Simulation summary

In-Ga-Zn oxide (amorphous, 4:2:3 metal atomic ratio), In atom (bonded to 5 O; 2.55 Å from the defect) at interstitial H (charge -1; as a hydroxyl; nearest metals In at 2.6 Å, In at 2.7 Å, In at 2.8 Å, In at 2.8 Å and Zn at 3.1 Å)
functional: HSE06 on r²SCAN geometries
remark: such values missed their lab check, which had only other elements; a learned potential made the glass; it may ionize in a larger cell; metals trap two of the electrons, and in HSE06 such forms are almost never as stable as charge +1; includes a lasting rearrangement of the glass
nuclear quadrupole interaction constant C_Q(¹¹⁵In): 383 MHz

non-crystalline In<sub>2</sub>O<sub>3</sub>, In atom (bonded to 5 O; to 6 O without the defect; 2.47 Å from the defect) at an O vacancy (charge +2; the missing O was bonded to 4 In; nearest metals In at 2.3 Å, In at 2.5 Å, In at 2.5 Å, In at 2.6 Å and In at 3.1 Å)
functional: HSE06 on r²SCAN geometries
remark: such values missed their lab check, which had only other elements; a learned potential made the glass
nuclear quadrupole interaction constant C_Q(¹¹⁵In): 240 MHz

In-Ga-Zn oxide (amorphous, 1:1:2 metal atomic ratio), In atom (bonded to 5 O at 2.07 to 2.25 Å), pristine, quenched model 6
functional: r2SCAN
remark: such values missed their lab check, which had only other elements; a learned potential made the glass; the sign means little, as η is near 1
nuclear quadrupole interaction constant C_Q(¹¹⁵In): 212 MHz
EFG asymmetry parameter η: 0.97

In-Ga-Zn oxide (amorphous, 2:1:2 metal atomic ratio), In atom (bonded to 6 O at 2.13 to 2.36 Å), pristine, quenched model 2
functional: r²SCAN with semicore states
remark: such values missed their lab check, which had only other elements; a learned potential made the glass
nuclear quadrupole interaction constant C_Q(¹¹⁵In): 169 MHz